When Pt substituting for Ir (site 1 of 3) in Ir5Al [Cmmm] (1 in 30) is calculated with HSE12s, the density of states within about 0.4 eV of the Fermi energy is 0.614 states/eV per atom.